Calculated properties

ditantalum nitride in P-31m, no. 162, point defect Clᵢ, Cl in another low-energy site, 6×Ta + 1×N coordination, host N moved off the lattice sites, 2.06 Å away from the nearest ideal Ta site by r2SCAN => vibrational energy ħω of Cl in the fixed host (lowest of three modes) 45 meV, vibrational energy ħω of Cl in the fixed host (middle of three modes) 45 meV, vibrational energy ħω of Cl in the fixed host (highest of three modes) 48 meV
Ti₂CN in I4₁/amd, no. 141, Cl bound to the C vacancy, Cl next to 6 Ti, 5 N and 7 C, with one N shifted from its own site onto an C site by r2SCAN => vibrational energy ħω of Cl in the fixed host (lowest of three modes) 42 meV, vibrational energy ħω of Cl in the fixed host (middle of three modes) 43 meV, vibrational energy ħω of Cl in the fixed host (highest of three modes) 44 meV
Ti₂AlC in P6₃/mmc, no. 194, Clᵢ diffusion, at the highest saddle for in-plane diffusion in (001), Cl coordinated by 3 Al, 3 Ti and 1 C, host Al displaced off lattice sites by r2SCAN => vibrational energy ħω of Cl in the fixed host (lowest of three modes) 22 meV, vibrational energy ħω of Cl in the fixed host (middle of three modes) 23 meV, vibrational energy ħω of Cl in the fixed host (highest of three modes) 28 meV
Ni2Al3 in P-3m1, Cl trapped at a vacancy of Al, the lowest of the inequivalent Al sites, Cl next to 3 Al and 1 Ni, host Ni displaced off the lattice sites by r2SCAN => vibrational energy ħω of Cl in the fixed host (lowest of three modes) 19 meV, vibrational energy ħω of Cl in the fixed host (middle of three modes) 21 meV, vibrational energy ħω of Cl in the fixed host (highest of three modes) 34 meV